Computed values

## Mg5SeS4 in I4/mmm, #139, Se self-interstitial (Se_i)
DD-RSH-CAM results
(2+/+) CTL above the VBM: 0.53 eV
(2+/+) CTL below the CBM: 3.58 eV
(+/0) CTL above the VBM: 1.04 eV
(+/0) CTL below the CBM: 3.07 eV
(0/2-) CTL above the VBM: 3.86 eV
(0/2-) CTL below the CBM: 0.25 eV

## (010)-oriented Zn3TeS2 surface in Cc, #9, top layer ZnTeS, then Zn
r2SCAN results
isotropic part of the surface stress tensor (positive for tension): 0.4 N/m

## HgCdO2 in R-3m, N on O's site, in equilibrium with the phases into which the crystal would decompose
r2SCAN with HSE06 band edges results
midgap formation energy: 4.25 eV

## wurtzite BN, N on the B site (N_B)
r2SCAN with HSE06 band edges results
photoluminescence linewidth at 300 K for recombination of a conduction-band electron with the defect in charge state +1: 0.77 eV

## rutile SnO2, Ga substituting for Sn next to Ta substituting for Sn (Ga_Sn–Ta_Sn)
HSE06 results
(+/0) CTL above the VBM: 0.34 eV
(+/0) CTL below the CBM: 2.50 eV

## BaCu9Ge4 in I4/mcm, (110) surface, ending in half a plane of Ba over CuGe
r2SCAN results
isotropic part of the surface stress tensor (positive for tension): 1.0 N/m

## BiRhSe in P213, #198, vacancy on the Se sublattice (V_Se)
r2SCAN with HSE06 band edges results
remark: further charges may be stable
(2+/0) CTL above the VBM: 0.23 eV
(2+/0) CTL below the CBM: 0.47 eV

## Bi10O12(SeO4)3 in C2, #5, N substituting for O (N_O), site 4c at 0.17 0.74 0.97
r2SCAN with HSE06 band edges results
photoluminescence linewidth at 300 K for recombination of a conduction-band electron with the defect in charge state 0: 0.55 eV

## zircon-type HfSiO4, F substituting for O next to a vacancy on the Hf sublattice (F_O–V_Hf)
HSE06 results
remark: v_Hf(-4) may not be converged
Eb (Fermi level in the middle of the gap, > 0 is attractive): 2.50 eV

## C15 YIr2 in Fd-3m, (110) surface, ending in Ir over YIr and, on the other side, ending in YIr over Ir
r2SCAN results
averaged surface energy E_surf: 2.28 J m⁻²
half the trace of the mean surface stress tensor (tensile positive): 1.6 N/m

## (110)-oriented EuGe2 surface in Cmmm, #65, top layer half a plane of Eu, then Ge
r2SCAN results
electron work function: 2.5 eV

## Cr1.5Nb0.5B3 in Cmcm, #63, random solid solution
r2SCAN results
V/N: 9 A^3/atom

## RbNbOBr2Cl2 in C2, #5
r2SCAN+rVV10 results
V/N: 27 A^3/atom

## hexagonal La2O3 in P-3m1, Hf on La's site next to N on O's site
r2SCAN results
remark: the host may rearrange around Hf_La–N_O(+6); Hf_La–N_O(+6) may not be converged; Hf_La–N_O(+5) may not be converged
(6+/5+) CTL above the VBM: 0.30 eV

## alpha-Al2O3 in R-3c, #167, La substituting for Al next to Si substituting for Al (La_Al–Si_Al)
PBE0 results
remark: some electrons of La_Al–Si_Al(-3) may be the host's own; some electrons of Si_Al(-3) may be the host's own
Eb ((La_Al–Si_Al)^{3-} from La_Al^{0} + Si_Al^{3-}, > 0 is attractive): 1.14 eV

## Ba2IrO4 in I4/mmm, #139, dilute B substituting for O (B_O)
r2SCAN results
remark: with a chemical potential of -1.77 eV for the replaced atom
dissolution energy from the elemental solute: 0.06 eV